First-principles data

Within r²SCAN, monoclinic Ag3ZnF8 in Cm is found to have a mean Bader effective charge Q_B of Ag of 1.28 e, a mean Bader effective charge Q_B of Zn of 1.53 e and a mean Bader effective charge Q_B of F of -0.67 e.

Within r²SCAN, cubic HoIn3 in Pm-3m is found to have a mean Bader effective charge Q_B of Ho of 1.35 e and a mean Bader effective charge Q_B of In of -0.45 e.

Within r²SCAN, tetragonal GdCoAl5 in P4/mmm is found to have a mean Bader effective charge Q_B of Gd of 1.03 e, a mean Bader effective charge Q_B of Co of -3.90 e and a mean Bader effective charge Q_B of Al of 0.57 e.

Within r²SCAN, orthorhombic ScAu6Zn6 in Immm is found to have a mean Bader effective charge Q_B of Sc of 1.73 e, a mean Bader effective charge Q_B of Au of -0.72 e and a mean Bader effective charge Q_B of Zn of 0.43 e.

orthorhombic Sr5Ge2Te2 in Cmce was studied in r²SCAN+rVV10, where its mean Bader effective charge Q_B of Sr equals 1.36 e, its mean Bader effective charge Q_B of Ge equals -1.88 e and its mean Bader effective charge Q_B of Te equals -1.53 e.

tetragonal MgTaRhIr in I-4m2 was studied in r²SCAN, where its mean Bader effective charge Q_B of Mg equals 1.61 e, its mean Bader effective charge Q_B of Ta equals 1.47 e, its mean Bader effective charge Q_B of Rh equals -1.19 e and its mean Bader effective charge Q_B of Ir equals -1.89 e.

tetragonal Mg4Pt15Al in P4/mmm was studied in r²SCAN, where its mean Bader effective charge Q_B of Mg equals 1.66 e, its mean Bader effective charge Q_B of Pt equals -0.59 e and its mean Bader effective charge Q_B of Al equals 2.18 e.

monoclinic MnNb3O6 in C2/m was studied in r²SCAN+U, where its mean Bader effective charge Q_B of Mn equals 1.57 e, its mean Bader effective charge Q_B of Nb equals 2.06 e and its mean Bader effective charge Q_B of O equals -1.29 e.

Within r²SCAN, tetragonal Sr2Pt4GaSn3 in P-4m2 is found to have a mean Bader effective charge Q_B of Sr of 1.45 e, a mean Bader effective charge Q_B of Pt of -1.25 e, a mean Bader effective charge Q_B of Ga of 0.44 e and a mean Bader effective charge Q_B of Sn of 0.55 e.

rhombohedral Zr3Co7Ni2 in R-3m was studied in r²SCAN, where its mean Bader effective charge Q_B of Zr equals 1.53 e, its mean Bader effective charge Q_B of Co equals -0.51 e and its mean Bader effective charge Q_B of Ni equals -0.52 e.

Sc4SnN3 in P63/mmc was studied in r²SCAN, where its mean Bader effective charge Q_B of Sc equals 1.73 e, its mean Bader effective charge Q_B of Sn equals -1.10 e and its mean Bader effective charge Q_B of N equals -1.94 e.

triclinic ZnV2Te2O10 in P-1 was studied in r²SCAN, where its mean Bader effective charge Q_B of Zn equals 1.46 e, its mean Bader effective charge Q_B of V equals 2.33 e, its mean Bader effective charge Q_B of Te equals 2.47 e and its mean Bader effective charge Q_B of O equals -1.11 e.

Within r²SCAN, monoclinic MnV4S8 in C2/m is found to have a mean Bader effective charge Q_B of Mn of 1.29 e, a mean Bader effective charge Q_B of V of 1.55 e and a mean Bader effective charge Q_B of S of -0.93 e.

Within r²SCAN, tetragonal YCuSn2 in P4/nmm is found to have a mean Bader effective charge Q_B of Y of 1.60 e, a mean Bader effective charge Q_B of Cu of -0.45 e and a mean Bader effective charge Q_B of Sn of -0.57 e.

tetragonal Tl2ZrCl5F in I4mm was studied in r²SCAN+rVV10, where its mean Bader effective charge Q_B of Tl equals 0.81 e, its mean Bader effective charge Q_B of Zr equals 2.53 e, its mean Bader effective charge Q_B of Cl equals -0.68 e and its mean Bader effective charge Q_B of F equals -0.73 e.

monoclinic Pd3AuSn in C2/c was studied in r²SCAN, where its mean Bader effective charge Q_B of Pd equals -0.19 e, its mean Bader effective charge Q_B of Au equals -0.29 e and its mean Bader effective charge Q_B of Sn equals 0.86 e.

La2CuIn7 in P4mm was studied in r²SCAN, where its mean Bader effective charge Q_B of La equals 1.44 e, its mean Bader effective charge Q_B of Cu equals -0.52 e and its mean Bader effective charge Q_B of In equals -0.34 e.

Within r²SCAN, tetragonal Mg2NiIr3Ge4 in P-4m2 is found to have a mean Bader effective charge Q_B of Mg of 1.64 e, a mean Bader effective charge Q_B of Ni of -0.09 e, a mean Bader effective charge Q_B of Ir of -1.41 e and a mean Bader effective charge Q_B of Ge of 0.26 e.

orthorhombic Y5RuAg2 in Pbam was studied in r²SCAN, where its mean Bader effective charge Q_B of Y equals 1.40 e, its mean Bader effective charge Q_B of Ru equals -2.92 e and its mean Bader effective charge Q_B of Ag equals -2.03 e.

orthorhombic VRh5Ga4 in Cmmm was studied in r²SCAN, where its mean Bader effective charge Q_B of V equals 1.16 e, its mean Bader effective charge Q_B of Rh equals -0.76 e and its mean Bader effective charge Q_B of Ga equals 0.66 e.

triclinic LaAg2CuF8 in P-1 was studied in r²SCAN+U, where its mean Bader effective charge Q_B of Ag equals 1.07 e, its mean Bader effective charge Q_B of La equals 2.39 e, its mean Bader effective charge Q_B of Cu equals 1.41 e and its mean Bader effective charge Q_B of F equals -0.74 e.

Within r²SCAN, cubic HfTiZn4 in F-43m is found to have a mean Bader effective charge Q_B of Hf of 1.16 e, a mean Bader effective charge Q_B of Ti of 1.02 e and a mean Bader effective charge Q_B of Zn of -0.55 e.

Within r²SCAN, cubic BaNiAl in P2_13 is found to have a mean Bader effective charge Q_B of Ba of 1.13 e, a mean Bader effective charge Q_B of Ni of -1.96 e and a mean Bader effective charge Q_B of Al of 0.82 e.

orthorhombic Rh2As in Pnma was studied in r²SCAN, where its mean Bader effective charge Q_B of Rh equals -0.09 e and its mean Bader effective charge Q_B of As equals 0.17 e.